Computed values

crystal & case & method & remark & result \\
\hline
low (α) cristobalite SiO₂(101) with 4.9 Si-H per nm² & O atom (in HO2; bonded to O, and to Si of the surface) of reacted O2 (turned into HO2 (with H from the slab, on Si)), adsorbate coverage of 0.61 per nm² & r2SCAN ΔSCF on r2SCAN+rVV10 geometries & not checked against measurements; other products may be lower & initial-state part of the O 1s shift (relative to O bonded to 2 H in gaseous H2O) 1.54 eV \\
hydroxyl-terminated monoclinic HfO₂(1̄11) with 2.3 terminal and 2.3 bridged OH per nm² & band of the O-H stretch of OH bonded to Hf (one mode per cell) at the reacting site before the step O-H* + SiH3(NSi2H6) → O-SiH3* + disilazane, 1.3 nm² surface cell & DFT-PBEsol & - & mean length of the stretching bonds 0.972 Å \\